Computed values

DFT (r2SCAN) run on SrLaO2(O2) (No. 8) finished: D_calc = 4.85 g/cc, E_compound − E_competing phases = 90 meV atom⁻¹, cohesive energy of the solid = 5.38 eV atom⁻¹
r²SCAN+rVV10 run on Co2CrRh3S8 (No. 166) finished: D_calc = 5.20 g/cc, E_compound − E_competing phases = 4 meV atom⁻¹, cohesive energy of the solid = 4.68 eV atom⁻¹
DFT (r2SCAN) run on MgHfH4 (No. 186) finished: D_calc = 6.70 g/cc, E_compound − E_competing phases = 17 meV atom⁻¹, cohesive energy of the solid = 3.33 eV atom⁻¹, density of states at the Fermi level = 0.11 per eV per atom
DFT (r2SCAN) run on K3BaTa4O12 (No. 229) finished: D_calc = 7.49 g/cc, E_compound − E_competing phases = 0 meV atom⁻¹, cohesive energy of the solid = 6.53 eV atom⁻¹, density of states at the Fermi level = 0.15 per eV per atom
DFT (r2SCAN) run on Ca4MgIr (No. 216) finished: D_calc = 3.46 g/cc, E_compound − E_competing phases = 18 meV atom⁻¹, cohesive energy of the solid = 3.10 eV atom⁻¹, density of states at the Fermi level = 0.63 per eV per atom
DFT (r2SCAN) run on La6Al14Sn18Ge2Sb19 (No. 164) finished: D_calc = 5.09 g/cc, E_compound − E_competing phases = 58 meV atom⁻¹, cohesive energy of the solid = 3.57 eV atom⁻¹, density of states at the Fermi level = 0.12 per eV per atom
DFT (r2SCAN) run on scandium monotelluride (ScTe) (No. 187) finished: D_calc = 5.58 g/cc, E_compound − E_competing phases = 60 meV atom⁻¹, cohesive energy of the solid = 4.42 eV atom⁻¹, density of states at the Fermi level = 0.32 per eV per atom; vs expt.: ScTe (hexagonal, P63/mmc): density = 5.65 g/cm³ (298 K)
DFT (r2SCAN) run on La2Ni2I (No. 12) finished: D_calc = 6.55 g/cc, E_compound − E_competing phases = -67 meV atom⁻¹, cohesive energy of the solid = 4.47 eV atom⁻¹, density of states at the Fermi level = 0.54 per eV per atom